First-principles data

crystal & system & method & remark & result \\
\hline
hydroxylated m-ZrO2(-111) surface (4.5 bridging OH/nm²) & reaction O-[C3H9Si]* + Zr(NMe2)4 → O-Zr(NMe2)3* + [C3H9Si]NMe2 (Zr(NMe2)4 = tetrakis(dimethylamido)zirconium) at a full inhibitor layer of (dimethylamino)trimethylsilane (bound by SiMe3(NMe2) + H* → SiC3H9* + C2H7N; 3.0 per nm²), supercell area 1.33 nm², p_gas = 10 Pa & transition-state theory on rev-vdW-DF2//r2SCAN+rVV10 & not checked against measurements; a higher saddle may lie on the way; from a constrained structure, not a true saddle; with estimated vibrations & log₁₀ of the net reaction rate per surface site (s⁻¹) at 150 °C, side reactions ignored -46.1; log₁₀ of the net reaction rate per surface site (s⁻¹) at 250 °C, side reactions ignored -38.9; log₁₀ of the net reaction rate per surface site (s⁻¹) at 350 °C, side reactions ignored -34.0 \\
beta-silicon nitride & pair made of a hydrogen interstitial defect and aluminum replacing silicon, charge -1, spin 1/2, about Cs symmetry, nucleus: Si with 4 N at 1.70 to 1.75 Å, 3.0 Å from the atom with the most spin, mean of 2 alike & PBEsol on HSE06 geometries & this charge is never the stable one & net spin within the atom's Voronoi cell 0.002 electrons \\
cubic scandia & pair made of a scandium vacancy and nitrogen replacing oxygen, charge +2, C1 symmetry, local vibrational mode: the 3rd highest of 3 & r²SCAN & its lab check passed, but had no case like this & harmonic vibrational wavenumber 824 cm-1; harmonic vibrational frequency with the defect's ¹⁴N replaced by ¹⁵N 819 cm-1 \\
one Li atom on free-standing monolayer 1H-MoSe2 with a vacancy of one Mo and all its six Se neighbours & where it lands & r2SCAN+rVV10 & - & Bader effective charge of Li, positive for electron loss 0.90 e; Hirshfeld magnetic moment of Li 0.01 μB; net spin magnetization 1 μB; nearest-neighbour Li–Se distance 3.06 Å; nearest-neighbour Li–Mo distance 3.30 Å \\